DFT results

rhombohedral ZrHfCN (space group R3m) was studied in DFT (PBE), where its formation energy equals -1.4 eV atom⁻¹.
Within SevenNet-0 (machine-learned potential), ZrTi3O8 (space group Immm) is found to have a V/N of 11 A^3/atom.
tetragonal BaCdF4 (space group P4/mmm) was studied in PET-MAD-S 1.6 (machine-learned potential), where its V/N equals 16 A^3/atom.
orthorhombic ZrTiN2 (space group Cmmm) (+0.5% equibiaxial strain in (010)) was studied in r2SCAN meta-GGA, where its electronic DOS in a window of about ±0.4 eV centered on the Fermi energy equals 0.388 states/eV per atom, its energy relative to the unstrained structure equals 0.772 meV per atom and its mean in-plane normal stress in the tension-positive convention equals 2.587 GPa.
Within DFT-LDA, rhombohedral Mg2SSe (space group R-3m) is found to have a conduction-band effective mass of 0.31 m₀.
Within HSE06@PBE, trigonal SiC (space group P3m1) (+2.4% equibiaxial strain in (10-10)) is found to have a calculated minimum direct band gap of 3.848 eV. Experiment gives unstrained SiC (3C, F-43m) a smallest direct gap of 6.0 eV (298 K).
hexagonal TbFe3NiC (space group P6/mmm) was studied in DFT (PBE), where its V/N equals 12 A^3/atom.
orthorhombic Pb2Cd3S4Se (space group Imm2) was studied in PET-OMat-S (machine-learned potential), where its V/N equals 31 A^3/atom.
A 2D slab of Ge2MnS4 was studied in DFT-LDA (remark: doubtful), where its WF equals 5.8 eV.
orthorhombic HfSi (space group Cmmm) was studied in r2SCAN meta-GGA, where its electronic DOS in a window of about ±0.2 eV centered on the Fermi energy equals 0.423 states/eV per atom.
Within PET-OMat-S (machine-learned potential), tetragonal ScGaAl2N4 (space group P4mm) is found to have a G_Hill of 153.7 GPa, a Young's modulus E in the Hill approximation of 370.8 GPa, an elastic stiffness coefficient c11 of 449.7 GPa, an elastic stiffness coefficient c12 of 31.36 GPa, an elastic stiffness coefficient c13 of 144.4 GPa and an elastic stiffness coefficient c33 of 353.5 GPa.
Within GW (G₀W₀@PBE), cubic RbSnBr3 (space group Pm-3m) (+1% (111) biaxial strain, out-of-plane dimension fixed) is found to have a calculated band gap of 1.3 eV.